Computed values

monoclinic HfO2 in P2_1/c, no. 14, N_i-H_i, charge 0, C1 symmetry, local vibrational mode: the 2nd highest of 4, a bend or wag of H across its bond to N
functional: r2SCAN meta-GGA
mode kinetic energy fraction on the defect H: 0.91
mode kinetic energy fraction on the defect N: 0.05
fraction of the mode's kinetic energy on one O atom 1.48 Å from the defect N atom: 0.04

CuAu-I ordered InGaAs2 in P-4m2, no. 115, H_i-Vac_As, In and Ga in alternate (001) planes (the real alloy is mostly random), charge 0, Cs symmetry, local vibrational mode: the highest of 3, mainly a stretch of Ga-H
functional: r2SCAN meta-GGA
remark: the structure may be metastable in r2SCAN
mode kinetic energy fraction on the defect H: 0.99
vibration angle of the defect's H atom with respect to the c-axis: 55 degrees

wurtzite GaN in P6_3mc, no. 186, H_i-Ge_Ga, charge 0, Cs symmetry, local vibrational mode: the 2nd highest of 3
functional: r2SCAN meta-GGA
mode kinetic energy fraction on the defect H: 0.95
vibration angle of the defect's H atom with respect to the c-axis: 88 degrees

bixbyite In2O3 in Ia-3, interstitial H, charge +1, C1 symmetry, local vibrational mode: the 2nd highest of 4, a bend or wag of H across its bond to O
functional: r2SCAN meta-GGA
mode kinetic energy fraction on the defect H: 0.96
vibration angle of the defect's H atom from a ⟨100⟩ direction: 26 degrees

monoclinic ZrO2 in P2_1/c, no. 14, H_i-C_O, charge +1, at a 3-fold site of O, C1 symmetry, local vibrational mode: the highest of 3, mainly a stretch of C-H
functional: r2SCAN meta-GGA
mode kinetic energy fraction on the defect H: 0.93
mode kinetic energy fraction on the defect C: 0.07

β-Si3N4, C_Si-C_N, charge 0, Cs symmetry, local vibrational mode: the 2nd highest of 3, mainly a stretch of N-C, in a phonon gap
functional: r2SCAN meta-GGA
remark: may lie within the host's longitudinal optical band
fraction of the mode's kinetic energy on an N atom 1.55 Å from the defect's C (larger fraction of 2 such atoms): 0.35
proportion of the vibrational mode's kinetic energy carried by an N neighbour 1.55 Å away from the C of the defect (lesser share of 2 such neighbours): 0.16
E_kin(atom)/E_kin(mode) for the defect C nearest to N: 0.15
mode kinetic energy fraction on the defect C closest to C: 0.02

α-quartz SiO2 in P3_221, no. 154, Li_i-C_O, charge 0, C1 symmetry, local vibrational mode: the highest of 2 found about its light atoms, in a phonon gap
functional: r2SCAN meta-GGA
remark: further local modes may be missing
mode kinetic energy fraction on the defect C: 0.76
mode KE fraction on one Si (1.82 Å from defect C): 0.10
mode KE fraction on one Si (1.83 Å from defect C): 0.08
vibration angle of the defect's C atom with respect to the c-axis: 54 degrees

bixbyite Y2O3, H_i-Al_Y, charge +1, C1 symmetry, local vibrational mode: the 6th highest of 6, mainly a stretch of O-Al
functional: r2SCAN meta-GGA
remark: the structure may be metastable in r2SCAN; may lie within the host's longitudinal optical band
fraction of the mode's kinetic energy on one O atom 1.82 Å from the defect Al atom: 0.41
mode kinetic energy fraction on the defect Al: 0.14
fraction of the mode's kinetic energy on one O atom 1.85 Å from the defect Al atom: 0.11
fractional contribution to the mode kinetic energy from an O atom in the neighbourhood of the defect: 0.05
fraction of the mode's kinetic energy on one O atom 1.83 Å from the defect Al atom: 0.05